DFT results

| Crystal | Symmetry | System | Theory | EA [eV] | measured |
|---|---|---|---|---|---|
| (11-20)-oriented IrMgRbCl<sub>6</sub> surface | No. 149 | 12.5 Å film | LDA | 5.48 | - |
| La2Pt2SbP | P3m1 | (11-20) surface, 4.4 Å film | GGA-PBEsol | 3.03 | - |
| Cd2SPo | I-42d | (110) surface, 6.7 Å film | optB88-vdW | 3.92 | - |
| CuC<sub>4</sub>NH<sub>3</sub>I | No. 2 | two-dimensional (2D) nanosheet, 1 layer | mBEEF | 3.73 | - |
| CsK2Br3 | Immm | (010) surface, 3.4 Å film | PBEsol+D3(BJ) | 1.50 | - |
| (010)-oriented Cd<sub>3</sub>MgSSe<sub>3</sub> surface | No. 8 | 10.6 Å film | HSE | 3.84 | - |
| (010)-oriented GaMg<sub>2</sub>Ge surface | No. 11 | 4.0 Å film | r²SCAN | 3.87 | - |
| (010)-oriented Sn<sub>2</sub>Ge<sub>3</sub>Se<sub>4</sub>Te surface | No. 8 | 8.2 Å film | HSE | 3.79 | - |
| ScGa2AlO6 | C2/c | (001) surface, 5.2 Å film | LDA | 4.75 | - |
| (010)-oriented YHOSe surface | No. 11 | 9.9 Å film | r²SCAN | 2.16 | - |
| monoclinic GeO2 | P21/c | (001) surface, 4.4 Å film | HSE | 4.68 | - |
| CsTeSe3 | P21/c | (001) surface, 13.1 Å film | v2-sregTM | 3.07 | - |
| (100)-oriented AlGaP<sub>2</sub> surface | No. 12 | 6.4 Å film | HSE | 2.90 | - |
| (001)-oriented wolframite-type magnesium molybdate surface | - | 7.3 Å film | r²SCAN | 4.57 | - |
| Ag3AsS4 | I-42m | (100) surface, 11.3 Å film | optPBE-vdW | 5.06 | - |
| stishovite (SiO2) | P42/mnm | (100) surface, 6.3 Å film | HSE06@PBE | 3.38 | SiO2 (phase not stated): electron affinity = 0.9 eV |